Al3Ga2As3Sb2 in R3m by PBEsol0 (remark: doubtful: it includes the strain energy of another functional's geometry) => energy of mixing from Ga5As3Sb2 and Al5As3Sb2 in the R3m structure 1.460 meV/atom